First-principles data

r2SCAN + transition-state theory with a kT/h prefactor run on Si_3≡C• defect near the interface of SiO2 on the polar faces of 4H-SiC, 0.8 Å into the 4H-SiC from interface 2, the C face, (000-1), of 4H-SiC against SiO2, total charge 0, reaction: C-H → bare C + H on a nearby anion (remark: one path at one site in one model; the same calculation in HSE06 missed its lab check) finished: order of magnitude, log10(k/s⁻¹), of the forward rate with zero-point vibrational energy correction at 125 °C = -20.1, order of magnitude, log10(k/s⁻¹), of the forward rate with zero-point vibrational energy correction at 400 °C = -6.4
LAK on r2SCAN geometries run on ZnO:Pb (P63mc, [Pb] = 2.6×10²¹ cm⁻³, 6.25% of Zn sites), periodic dopants in the neutral charge state, lattice vectors of the r2SCAN-relaxed undoped host, spin-orbit effects omitted (remark: not checked against measurements) finished: energy of the lowest VBM-derived level in the doped crystal relative to the undoped VBM = -0.500 eV, Bloch spectral weight of the lowest level of the split VBM = 8 %, doping-induced shift of the second-lowest sublevel of the split valence band edge = 0.075 eV, share of the valence-band-edge spectral weight in the second-lowest split level = 76 %
RPBE//r2SCAN+rVV10 run on GaF3(01-12) at its fivefold site, ligand transfer F* + SiCl(CH3)3 → Cl* + SiF(CH3)3, which hands Cl to a top Ga atom (originally bonded to 5 F), 2.01 nm² cell (remark: not checked against measurements; the ligand ends on another atom) finished: E_rxn, isolated reactants to isolated products = -0.47 eV, E_des of the gaseous product = -0.44 eV
r2SCAN on HSE06 geometries run on wurtzite AlN (space group P63mc), Mg on Al's site next to a vacancy of N, charge -1, spin 1/2, about Cs symmetry, nucleus: Mg with 3 N at 2.03 to 2.07 Å, part of the defect, 3.0 Å from the atom with the most spin (remark: the isotropic part lacks core polarization) finished: isotropic part of the ²⁵Mg hyperfine tensor = 0.95 MHz, axial component b of the ²⁵Mg hyperfine tensor (A∥ = A_iso + 2b) = -0.88 MHz